Crystal; Method; Remark; Thermochemical threshold E_th(0 K) [eV]
SiHBr⁺ + O + 2e⁻ channel in electron ionization of gaseous Si(O)HBr; CCSD(T)//ωB97X-D3(BJ); not checked against measurements; 15.02
gas-phase dissociative ionization e⁻ + SnMe(CF3) → SnMe + CF3⁺ + 2 e⁻; CCSD(T)//ωB97X-D3(BJ); not checked against measurements; 11.54
the gas-phase dissociative electron attachment e⁻ + ScOF → ScF⁻ + O; CCSD(T)//ωB97X-D3(BJ); not checked against measurements; 5.90
dissociative (e,2e) reaction of gas-phase SnClBr₃ leading to neutral SnClBr₂ and the Br⁺ ion; r2SCAN-D4//ωB97X-D3(BJ); not checked against measurements; 14.73